Relaxed structures from a DFT study of Al on C's site at the 90° Shockley partial in C (Fd-3m)

They can include metastable forms and reference structures, such as a clean host or a free molecule. Learned potentials proposed many of the starting structures, and made any amorphous part.

The defect in the dipole's cell (AlC575, net moment 1 μB), relaxed in r2SCAN:
576
Lattice="12.3639 -12.4029 0.0097 13.8274 12.4029 -0.0127 0 0 10.0687" pbc="T T T"
C 12.939 -10.571 0.012
C 14.345 -10.037 0.016
C 9.915 -8.519 0.009
C 14.281 -8.492 0.012
C 11.366 -7.991 0.01
C 15.704 -7.961 0.008
C 11.343 -6.436 0.009
C 15.689 -6.435 0.007
C 12.801 -5.924 0.008
C 12.819 -4.378 0.008
C 17.145 -4.412 0.006
C 14.284 -3.874 0.006
C 18.591 -3.928 0.018
C 5.399 -3.842 0.002
C 9.899 -3.837 0.005
C 18.624 -2.401 0.026
C 9.96 -2.285 0.007
C 14.351 -2.331 0.004
C 2.362 -1.815 0.015
C 11.477 -1.788 0.006
C 2.201 -0.248 0.032
C 11.628 -0.243 0.016
C 0.716 0.261 0.014
C 4.983 0.318 0.046
C 13.112 0.26 0.003
C 13.249 1.805 0.005
C 4.838 1.893 0.006
C 8.998 1.93 0.018
C 19.184 2.208 0.031
C 14.735 2.312 0
C 10.43 2.377 0.006
C 19.251 3.82 0.02
C 10.485 3.902 0.005
C 14.811 3.858 0.002
C 11.932 4.395 0.003
C 16.295 4.364 0.002
C 20.747 4.41 0.001
C 7.638 5.947 -0.002
C 11.955 5.926 0.002
C 16.315 5.922 0.001
C 9.08 6.436 0.011
C 13.4 6.439 0
C 17.785 6.446 0.003
C 9.075 7.945 0.024
C 13.384 7.979 -0.002
C 17.766 8.012 -0.003
C 10.501 8.46 -0.002
C 14.822 8.504 -0.002
C 14.76 10.05 -0.003
C 20.07 -1.94 0.113
C 8.776 0.448 0.174
C 20.382 -0.458 0.406
C 7.274 0.459 0.843
C 21.902 -0.446 1.083
C 6.948 1.945 1.139
C 7.662 -3.808 1.234
C 7.674 -2.23 1.203
C 9.264 -1.737 1.249
C 18.055 -0.359 1.234
C 15.286 0.239 1.241
C 24.754 0.234 1.246
Al 21.415 2.168 1.247
C 8.328 2.476 1.248
C 5.483 4.459 1.231
C 10.78 -10.601 1.267
C 12.191 -10.055 1.272
C 12.112 -8.506 1.27
C 16.428 -8.469 1.261
C 9.151 -7.983 1.269
C 13.547 -7.982 1.269
C 9.148 -6.423 1.265
C 13.526 -6.44 1.267
C 17.842 -6.439 1.254
C 19.285 -5.956 1.265
C 6.171 -5.922 1.27
C 10.611 -5.909 1.268
C 14.97 -5.926 1.266
C 19.29 -4.458 1.276
C 10.624 -4.356 1.267
C 14.989 -4.394 1.265
C 6.166 -4.339 1.26
C 20.72 -3.969 1.313
C 12.105 -3.855 1.267
C 16.438 -3.899 1.264
C 16.492 -2.368 1.261
C 3.131 -2.321 1.275
C 12.172 -2.311 1.268
C 17.933 -1.897 1.268
C 22.114 -1.943 1.261
C 4.59 -1.759 1.283
C 13.659 -1.808 1.263
C 13.794 -0.264 1.256
C 4.439 -0.198 1.343
C 9.516 -0.188 1.312
C 2.897 0.292 1.304
C 10.973 0.283 1.283
C 19.675 1.593 1.346
C 11.1 1.832 1.269
C 15.436 1.783 1.255
C 2.72 1.855 1.268
C 12.563 2.329 1.265
C 16.953 2.276 1.258
C 4.106 2.404 1.259
C 17.019 3.836 1.26
C 12.634 3.871 1.262
C 8.347 3.961 1.258
C 21.489 4.007 1.261
C 18.516 4.344 1.274
C 9.785 4.426 1.262
C 14.099 4.379 1.261
C 9.8 5.936 1.267
C 14.124 5.924 1.26
C 18.527 5.93 1.264
C 11.237 6.439 1.262
C 15.584 6.441 1.259
C 11.225 7.964 1.261
C 15.566 7.994 1.258
C 12.651 8.488 1.257
C 17.02 8.528 1.258
C 12.596 10.024 1.251
C 14.007 10.562 1.254
C 13.863 12.132 1.253
C 20.715 -2.473 1.35
C 19.468 0.111 1.459
C 7.372 -0.157 2.317
C 6.208 2.471 2.435
C 12.941 -10.571 2.533
C 14.347 -10.035 2.534
C 9.912 -8.521 2.528
C 14.281 -8.494 2.528
C 11.365 -7.993 2.527
C 15.703 -7.968 2.524
C 6.904 -6.433 2.545
C 11.342 -6.437 2.526
C 15.688 -6.443 2.523
C 8.393 -5.91 2.524
C 12.8 -5.925 2.526
C 17.123 -5.94 2.518
C 12.82 -4.38 2.525
C 17.135 -4.431 2.523
C 8.396 -4.332 2.513
C 18.573 -3.966 2.528
C 14.283 -3.874 2.523
C 5.43 -3.812 2.525
C 9.893 -3.83 2.526
C 18.587 -2.484 2.537
C 22.827 -2.408 2.527
C 9.944 -2.274 2.531
C 14.349 -2.333 2.521
C 5.39 -2.217 2.515
C 2.354 -1.817 2.529
C 11.471 -1.784 2.532
C 15.81 -1.839 2.518
C 7.021 -1.695 2.451
C 15.931 -0.289 2.507
C 24.06 -0.312 2.488
C 2.195 -0.247 2.538
C 11.621 -0.242 2.546
C 17.38 0.177 2.481
C 22.551 0.181 2.482
C 0.72 0.261 2.522
C 13.116 0.261 2.531
C 13.252 1.806 2.524
C 4.812 1.943 2.525
C 8.967 1.879 2.517
C 14.738 2.311 2.52
C 23.848 2.315 2.534
C 10.415 2.354 2.524
C 19.244 3.817 2.546
C 10.477 3.891 2.521
C 14.813 3.858 2.519
C 6.204 3.967 2.472
C 11.928 4.388 2.521
C 16.297 4.365 2.52
C 20.747 4.404 2.528
C 7.633 4.455 2.509
C 11.952 5.922 2.52
C 16.318 5.926 2.518
C 7.639 5.954 2.52
C 9.082 6.437 2.53
C 13.399 6.437 2.518
C 17.792 6.453 2.52
C 9.078 7.941 2.544
C 13.383 7.977 2.516
C 17.776 8.029 2.516
C 10.5 8.466 2.523
C 14.82 8.502 2.515
C 14.756 10.048 2.513
C 11.858 10.536 2.508
C 19.969 -1.951 2.647
C 8.823 0.319 2.553
C 17.612 1.74 2.559
C 19.162 2.212 2.59
C 5.032 0.446 2.697
C 22.51 1.68 2.661
C 19.631 -0.471 2.94
C 6.523 0.455 3.376
C 18.133 -0.456 3.616
C 21.95 -0.336 3.749
C 6.852 1.934 3.67
C 10.792 -10.591 3.799
C 12.199 -10.053 3.797
C 12.114 -8.505 3.789
C 16.426 -8.464 3.788
C 9.162 -8.006 3.786
C 13.548 -7.981 3.787
C 9.137 -6.438 3.782
C 13.526 -6.441 3.785
C 17.844 -6.439 3.774
C 19.285 -5.95 3.788
C 6.171 -5.919 3.792
C 10.607 -5.92 3.784
C 14.97 -5.928 3.783
C 10.622 -4.363 3.783
C 14.988 -4.398 3.783
C 19.291 -4.448 3.796
C 6.165 -4.34 3.785
C 20.724 -3.961 3.819
C 12.105 -3.859 3.783
C 16.434 -3.906 3.781
C 7.657 -3.809 3.771
C 16.485 -2.382 3.78
C 3.121 -2.33 3.781
C 12.174 -2.314 3.785
C 7.667 -2.226 3.752
C 17.917 -1.937 3.77
C 22.09 -1.902 3.781
C 4.558 -1.76 3.779
C 13.661 -1.809 3.781
C 9.225 -1.738 3.809
C 13.796 -0.263 3.784
C 4.29 -0.191 3.84
C 15.278 0.239 3.772
C 24.754 0.241 3.759
C 2.846 0.287 3.806
C 10.923 0.289 3.818
C 11.091 1.832 3.788
C 15.425 1.787 3.786
C 2.716 1.859 3.787
C 12.561 2.327 3.782
C 16.93 2.284 3.789
C 21.59 2.293 3.796
C 4.106 2.42 3.786
C 8.292 2.395 3.758
C 17.014 3.841 3.783
C 8.33 3.924 3.767
C 12.633 3.871 3.78
C 21.527 3.859 3.775
C 18.515 4.349 3.791
C 9.775 4.408 3.778
C 14.099 4.378 3.778
C 5.486 4.455 3.752
C 9.794 5.927 3.784
C 14.123 5.923 3.777
C 18.526 5.932 3.783
C 11.235 6.432 3.778
C 15.583 6.439 3.777
C 11.225 7.957 3.776
C 15.564 7.991 3.774
C 12.65 8.488 3.774
C 17.015 8.524 3.773
C 12.596 10.029 3.77
C 14.009 10.564 3.771
C 13.869 12.133 3.763
C 20.713 -2.457 3.852
C 9.37 -0.193 3.858
C 20.116 1.714 3.853
C 20.492 0.172 3.978
C 6.43 -0.176 4.83
C 9.915 -8.522 5.047
C 14.283 -8.492 5.047
C 11.367 -7.992 5.046
C 15.705 -7.96 5.043
C 6.917 -6.457 5.046
C 11.341 -6.439 5.044
C 15.69 -6.434 5.042
C 8.394 -5.924 5.038
C 12.8 -5.924 5.044
C 17.13 -5.929 5.036
C 12.819 -4.379 5.043
C 17.146 -4.411 5.041
C 8.4 -4.346 5.028
C 14.285 -3.873 5.041
C 5.399 -3.841 5.04
C 9.897 -3.841 5.04
C 22.826 -2.425 5.034
C 5.342 -2.288 5.029
C 9.96 -2.286 5.043
C 14.352 -2.33 5.04
C 11.476 -1.789 5.041
C 15.823 -1.836 5.033
C 6.797 -1.721 4.963
C 15.988 -0.293 5.004
C 24.093 -0.291 5.015
C 17.543 0.189 4.964
C 22.642 0.185 4.985
C 13.111 0.259 5.039
C 17.684 1.737 5.013
C 13.248 1.805 5.042
C 4.838 1.893 5.041
C 14.733 2.312 5.039
C 23.82 2.33 5.04
C 10.43 2.377 5.041
C 6.211 2.451 4.967
C 19.264 3.814 5.047
C 10.485 3.902 5.039
C 14.811 3.858 5.039
C 6.2 3.957 5.001
C 7.632 4.445 5.023
C 11.931 4.395 5.037
C 16.296 4.365 5.039
C 20.755 4.353 5.038
C 7.639 5.947 5.032
C 11.954 5.926 5.037
C 16.315 5.922 5.037
C 9.08 6.436 5.045
C 13.4 6.439 5.035
C 17.786 6.444 5.039
C 13.383 7.98 5.033
C 17.766 8.011 5.034
C 10.502 8.46 5.032
C 14.822 8.504 5.033
C 14.759 10.05 5.032
C 11.856 10.539 5.024
C 12.942 -10.569 5.054
C 14.348 -10.036 5.054
C 18.593 -3.927 5.053
C 18.628 -2.399 5.062
C 20.072 -1.937 5.149
C 2.362 -1.815 5.05
C 2.201 -0.247 5.068
C 11.627 -0.244 5.052
C 0.717 0.263 5.051
C 4.983 0.319 5.08
C 22.378 1.756 5.054
C 8.998 1.93 5.052
C 19.253 2.227 5.067
C 9.075 7.944 5.058
C 8.776 0.448 5.208
C 20.401 -0.458 5.44
C 7.274 0.46 5.877
C 21.898 -0.452 6.124
C 7.674 -2.23 6.238
C 6.948 1.946 6.173
C 10.761 -10.589 6.303
C 12.187 -10.052 6.306
C 12.113 -8.504 6.304
C 16.429 -8.469 6.295
C 9.15 -8.026 6.304
C 13.549 -7.981 6.304
C 9.129 -6.448 6.299
C 13.527 -6.439 6.301
C 17.843 -6.439 6.289
C 19.285 -5.956 6.299
C 6.178 -5.936 6.304
C 10.604 -5.925 6.302
C 14.972 -5.924 6.3
C 19.291 -4.458 6.311
C 10.618 -4.364 6.301
C 14.992 -4.391 6.299
C 6.168 -4.343 6.294
C 20.721 -3.97 6.347
C 12.103 -3.86 6.302
C 16.444 -3.894 6.298
C 7.662 -3.811 6.268
C 16.502 -2.357 6.296
C 3.131 -2.321 6.309
C 12.17 -2.313 6.302
C 17.953 -1.882 6.303
C 22.116 -1.948 6.294
C 4.59 -1.758 6.317
C 13.66 -1.809 6.297
C 9.263 -1.738 6.284
C 13.795 -0.264 6.29
C 18.094 -0.322 6.266
C 9.516 -0.189 6.346
C 15.291 0.239 6.275
C 24.746 0.242 6.281
C 2.899 0.293 6.338
C 10.972 0.283 6.318
C 11.099 1.832 6.303
C 15.441 1.782 6.289
C 2.724 1.856 6.302
C 21.534 2.222 6.303
C 12.561 2.329 6.3
C 16.972 2.274 6.29
C 4.108 2.405 6.293
C 8.328 2.476 6.283
C 17.028 3.834 6.294
C 21.493 3.82 6.295
C 12.633 3.871 6.297
C 8.347 3.961 6.292
C 18.526 4.338 6.308
C 9.785 4.426 6.297
C 14.099 4.379 6.295
C 5.484 4.46 6.265
C 9.8 5.936 6.302
C 14.123 5.924 6.294
C 18.531 5.924 6.298
C 11.237 6.439 6.296
C 15.584 6.441 6.294
C 11.225 7.963 6.295
C 15.565 7.994 6.292
C 12.649 8.49 6.291
C 17.02 8.528 6.292
C 12.592 10.03 6.285
C 14.004 10.565 6.288
C 13.861 12.135 6.288
C 20.717 -2.474 6.384
C 4.439 -0.197 6.377
C 19.898 1.695 6.368
C 19.549 0.155 6.501
C 7.372 -0.157 7.351
C 8.395 -4.336 7.545
C 5.39 -2.216 7.548
C 7.021 -1.695 7.484
C 15.94 -0.287 7.536
C 24.044 -0.298 7.514
C 17.399 0.185 7.508
C 22.493 0.192 7.472
C 22.346 1.754 7.519
C 23.811 2.32 7.541
C 6.209 2.471 7.47
C 6.204 3.967 7.506
C 7.633 4.455 7.543
C 13.382 7.978 7.549
C 17.777 8.028 7.548
C 14.819 8.502 7.549
C 14.756 10.048 7.546
C 11.852 10.542 7.541
C 12.945 -10.569 7.56
C 14.35 -10.034 7.565
C 9.911 -8.527 7.56
C 14.283 -8.493 7.561
C 11.365 -7.995 7.56
C 15.705 -7.967 7.558
C 6.917 -6.458 7.561
C 11.341 -6.441 7.56
C 15.689 -6.442 7.557
C 8.392 -5.921 7.555
C 12.8 -5.925 7.559
C 17.125 -5.938 7.552
C 12.819 -4.38 7.559
C 17.137 -4.428 7.557
C 18.575 -3.964 7.561
C 14.284 -3.873 7.557
C 5.431 -3.811 7.555
C 9.891 -3.834 7.56
C 18.593 -2.479 7.571
C 22.826 -2.411 7.558
C 9.943 -2.276 7.564
C 14.351 -2.332 7.554
C 2.354 -1.817 7.562
C 11.47 -1.785 7.566
C 15.815 -1.835 7.55
C 2.196 -0.247 7.571
C 11.621 -0.243 7.58
C 0.721 0.262 7.553
C 8.823 0.319 7.587
C 13.115 0.261 7.564
C 17.647 1.736 7.57
C 13.251 1.806 7.556
C 4.814 1.943 7.56
C 8.966 1.879 7.551
C 19.247 2.231 7.617
C 14.739 2.311 7.55
C 10.415 2.354 7.559
C 19.26 3.813 7.588
C 10.477 3.891 7.556
C 14.814 3.858 7.551
C 20.755 4.349 7.561
C 11.928 4.389 7.555
C 16.3 4.364 7.552
C 11.952 5.922 7.554
C 16.319 5.925 7.551
C 7.639 5.954 7.554
C 9.082 6.436 7.565
C 13.398 6.437 7.552
C 17.793 6.451 7.553
C 9.078 7.94 7.579
C 10.5 8.464 7.557
C 19.974 -1.949 7.68
C 5.033 0.447 7.732
C 19.646 -0.462 7.976
C 6.523 0.455 8.41
C 18.136 -0.452 8.647
C 6.852 1.934 8.705
C 10.793 -10.592 8.798
C 12.2 -10.054 8.811
C 12.114 -8.505 8.819
C 16.426 -8.464 8.822
C 9.163 -8.007 8.82
C 13.548 -7.981 8.82
C 9.138 -6.438 8.815
C 13.526 -6.441 8.818
C 17.844 -6.439 8.808
C 19.285 -5.95 8.822
C 6.171 -5.919 8.813
C 10.608 -5.92 8.817
C 14.97 -5.928 8.817
C 10.622 -4.363 8.816
C 14.988 -4.397 8.816
C 19.29 -4.449 8.83
C 6.165 -4.34 8.808
C 12.105 -3.859 8.817
C 16.434 -3.905 8.814
C 7.657 -3.809 8.802
C 16.486 -2.381 8.813
C 3.121 -2.33 8.814
C 12.174 -2.314 8.818
C 7.667 -2.226 8.785
C 17.92 -1.935 8.801
C 22.089 -1.905 8.808
C 4.558 -1.76 8.812
C 13.662 -1.808 8.814
C 9.225 -1.738 8.843
C 13.797 -0.263 8.815
C 21.946 -0.342 8.763
C 15.28 0.24 8.801
C 24.754 0.239 8.781
C 2.846 0.286 8.84
C 11.091 1.832 8.822
C 15.428 1.787 8.808
C 2.716 1.859 8.819
C 12.561 2.327 8.815
C 16.936 2.283 8.805
C 21.596 2.291 8.817
C 4.106 2.42 8.82
C 8.292 2.395 8.793
C 17.016 3.841 8.812
C 8.33 3.924 8.801
C 12.633 3.87 8.813
C 21.529 3.858 8.82
C 18.516 4.349 8.827
C 9.775 4.408 8.813
C 14.1 4.377 8.811
C 5.486 4.455 8.786
C 9.794 5.926 8.818
C 14.124 5.922 8.81
C 18.526 5.932 8.814
C 11.235 6.432 8.812
C 15.583 6.439 8.81
C 11.225 7.957 8.81
C 15.564 7.991 8.807
C 12.65 8.487 8.806
C 17.015 8.524 8.806
C 12.596 10.028 8.8
C 14.01 10.563 8.802
C 13.87 12.132 8.791
C 20.724 -3.962 8.852
C 20.713 -2.459 8.885
C 4.29 -0.191 8.874
C 9.37 -0.193 8.891
C 10.923 0.289 8.852
C 20.119 1.715 8.895
C 20.493 0.171 9.023
C 6.43 -0.176 9.865
C 22.539 1.671 9.92
C 6.797 -1.721 9.996
C 15.982 -0.295 10.034
C 24.108 -0.313 10.04
C 17.524 0.182 9.996
C 22.678 0.161 9.977
C 17.655 1.737 10.029
C 23.86 2.32 10.044
C 6.21 2.451 10.002
C 6.2 3.956 10.035
C 6.905 -6.43 10.062
C 8.395 -5.913 10.069
C 17.13 -5.93 10.07
C 8.401 -4.341 10.06
C 22.827 -2.424 10.066
C 5.342 -2.289 10.062
C 15.819 -1.838 10.065
C 7.632 4.444 10.058
C 11.863 10.531 10.056
